Computed values

| Crystal | Case | Functional | Remark | Segregation energy relative to the film center (negative = favorable) [eV per Si] |
|---|---|---|---|---|
| slab model of the monoclinic Hf₀.₅Zr₀.₅O₂ (-111) surface (P21/c, free-standing, 6 cation layers) | Hf and Zr in alternate planes, 2×1 cell, bare, doped with 1 Si for Hf per 88 Å² cell, dopants in the second cation layer | LDA on r²SCAN+rVV10 geometries | the same calculation in r2SCAN+rVV10 missed its lab check | -0.050 |